Computed values

## Ca3Pt2Ag [P4/mmm]
r2SCAN results
formation energy from the elements: -0.75 eV per atom

## La3Pd2Au9 [Immm]
r2SCAN results
formation energy from the elements: -0.70 eV per atom